Calculated properties

We ran r2SCAN+rVV10 on a shorted capacitor of polar (Pca21) Hf0.5Zr0.5O2 (111) between Ru(0001) electrodes (6 cation planes thick, ordered alloy, hcp Ru strained to fit the film, abrupt single-domain model, polarization counted from cubic fluorite, with 1/2 F added for each outermost cation at its top interface, polarized away from the top interface, planes counted from the interface that the polarization points away from) (remark: not checked against measurements) and found that its mean cation Bader charge in cation plane 1 is 2.67 e, its mean cation Bader charge in cation plane 2 is 2.67 e, its mean cation Bader charge in cation plane 3 is 2.67 e, its mean cation Bader charge in cation plane 4 is 2.67 e, its mean cation Bader charge in cation plane 5 is 2.67 e and its mean cation Bader charge in cation plane 6 is 2.52 e.